Calculated properties

We ran HSE06 on KNaBa2Br6 (space group R3, rhombohedral) and found that its computed band gap is 5.69 eV.

We ran r²SCAN+D3(BJ)-ATM on Sr3Sc2O6 (space group I4/mmm) and found that its computed band gap is 3.03 eV.

When K2TiH5 (space group P4/mmm, tetragonal) is calculated with HISS (remark: doubtful: the run may have ended in a false, metastable or unconverged electronic or spin state), the computed band gap is 0.00 eV.

When LaCoAl5 (space group P4/mmm, tetragonal) (at 4.5 GPa) is calculated with N12-SX, the computed band gap is 0.00 eV.

We ran HSE06 on Mg2CdZn3Te6 (space group P3m1) and found that its computed band gap is 2.08 eV.

When Cu2ZnGeTe4 (space group I-42m, tetragonal) (-1.5% uniaxial strain along [110]) is calculated with HSE06, the computed band gap is 0.41 eV.

We ran HSE06 on Ti2PtAl5 (space group Cmmm, orthorhombic) and found that its computed band gap is 0.00 eV.

When Pb4S6SeTe (space group R3m) is calculated with HSE06, the computed band gap is 0.00 eV.